Simulation summary

Formula; Case; Method; Adsorbate–surface Cl–Cu bond length [Å]; Height above the topmost non-hydrogen atom of the adsorbate-free surface [Å]
adsorbate-free Cu(100); Cl atom (bonded to 4 Cu of the surface) of adsorbed atomic Cl, areal coverage of 0.99 per square nanometer; r2SCAN+rVV10; 2.45; 1.7